DFT results

formula & space group & system & functional & remark & result & expt. \\
\hline
KTlO & C2/m & [100] axis strained uniaxially by +0.8% & HSE06 & - & calculated band gap 1.85 eV & - \\
LuIrAl & P-62m & -1.2% biaxial strain in the (0001) plane & r2SCAN+SOC & - & volume 18.1 Å³/atom & - \\
Si₂GeC₃ & Cm & -1.6% (100) biaxial strain & HSE06 & - & calculated smallest direct gap 2.485 eV & - \\
GeSi₂O₆ & C222 & under biaxial strain of +1.6% in the (001) plane, other dimensions fixed & r2SCAN & - & calculated smallest direct gap 5.265 eV & - \\
Pt₇Li₃ & C2/m & - & r2SCAN & - & density of states within about 0.2 eV of the Fermi level 0.561 states/eV per atom & - \\
Zr₂VFe₃ & R3̄m & spin-parallel state & WC & - & calculated band gap 0.00 eV & - \\
MnV₂B₄ & Immm & - & LDA & - & density of states within about 0.2 eV of the Fermi level 0.423 states/eV per atom; spin polarisation near the Fermi level 4.13 %; largest spin moment on one atom 1.311 μB; magnetocrystalline anisotropy (positive for an easy axis) 0.009 meV/atom; magnetocrystalline anisotropy per volume (positive for an easy axis) 0.180 MJ/m³; orbital moment of the most magnetic element -0.015 μB & - \\
RbAlBiH & P3m1 & - & r2SCAN & - & bulk modulus 25 GPa & - \\
La₄Sn₂O & I4/mmm & - & HSE06 & doubtful: the average over energy may be far from the value at the Fermi level itself, and can even change the other way & density of states within about 0.2 eV of the Fermi level 0.821 states/eV per atom & - \\
CaScCu2Ge2 & P-3m1 & - & r2SCAN & - & formation energy -0.62 eV/atom & - \\
Zr₂TiCo₃Cu₆ & Fmmm & under biaxial strain of +1.6% in the (001) plane, other dimensions fixed & EAM (force field) & doubtful: it relaxed to a cell whose proportions differ from the given one's by over 8% & energy relative to the unstrained cell 5.858 meV/atom; mean in-plane stress, positive in tension 4.243 GPa & - \\
Zr₈Cu₂AsP & P4/m & 20 GPa & AM05 & - & density of states within about 0.4 eV of the Fermi level 0.792 states/eV per atom & - \\
TaNi6Cd & P4/mmm & - & r2SCAN & - & density of states within about 0.2 eV of the Fermi level 0.819 states/eV per atom & - \\
Co₂PtNi & P4/mmm & - & PBEsol+SOC & - & magnetic moment 1.13 μB/atom & - \\
CuNiO₂ & I4₁22 & +3% (100) biaxial strain & MS-B86bl & - & density of states within about 0.2 eV of the Fermi level 0.618 states/eV per atom & - \\
SrCaTi4O8 & Amm2 & - & MACE-MPA-0 (machine-learned potential) & - & lowest optical phonon at the zone centre (negative if imaginary) 109.0 cm⁻¹ & - \\
L10 NiFe & P4/mmm & [100] axis strained uniaxially by +1.5% & MACE-MPA-0 (machine-learned potential) & not the ground state & energy relative to the unstrained cell 1.921 meV/atom; uniaxial stress, positive in tension 3.513 GPa & - \\
BaSr3Hf4O12 & Amm2 & - & HSE06 & doubtful: the pseudopotential, basis or grid may have caused an error & calculated band gap 5.06 eV & - \\
Ti₂FeIr₂PdTl₂ & P4̄m2 & - & PBEsol & - & bulk modulus 195 GPa & - \\
Ge₂SSe & Pmn2₁ & +0.8% (010) biaxial strain & LDA & doubtful: it relaxed to a cell whose proportions differ from the given one's by over 8% & volume 20.3 Å³/atom & - \\
Mg₂Co₁₀As₃P & C2 & - & MACE-MPA-0 (machine-learned potential) & - & shear modulus (Hill average) 45.48 GPa; Young's modulus (Hill average) 122.2 GPa; Poisson's ratio (Hill average) 0.344; longitudinal speed of sound in a polycrystal 5.144 km/s; transverse speed of sound in a polycrystal 2.509 km/s; elastic Debye temperature 358.4 K & - \\
Ir₂Pt₃ & R3̄m & - & TM & - & density of states within about 0.2 eV of the Fermi level 1.259 states/eV per atom & - \\
Au₄Ag₂Bi₃ & C2/m & - & PBEsol & - & formation energy 0.06 eV/atom & - \\
GaSb₃S₃Te₃ & Pm & - & r2SCAN+D3(BJ) & - & shortest distance from Te to its first shell of neighbours 2.675 Å; longest distance from Te to its first shell of neighbours 3.466 Å & - \\
Hf₅MoNi₄ & P4/mmm & - & HISS & - & volume 16.4 Å³/atom & - \\
RhIn₂ & Fmmm & - & PET-OMat-S (machine-learned potential) & - & bulk modulus 88 GPa & - \\
Sr2IrO4 & P4/mmm & -2% biaxial strain in the (100) plane & r2SCAN & - & magnetic moment 0.00 μB/atom & unstrained Sr2IrO4 (I41/acd): saturation moment per atom 0.0071 μB (polycrystal, 5 K, weak ferromagnet, value at 70 kOe, magnetometry) \\
SnGe₄SiN₈ & I4̄ & - & SCAN+rVV10 & - & electron effective mass 0.23 m_e & - \\
AgTlVF6 & F-43m & - & LDA & - & formation energy -2.31 eV/atom & - \\
Hf2Ti3N5 & I4/mmm & - & r2SCAN & - & formation energy -1.96 eV/atom & - \\
AgPS₂ & P4mm & - & MACE-MPA-0 (machine-learned potential) & - & volume 19.5 Å³/atom & - \\
La2PdCuGe2 & P-6m2 & - & PET-OMat-S (machine-learned potential) & - & lowest optical phonon at the zone centre (negative if imaginary) -34.37 cm⁻¹ & - \\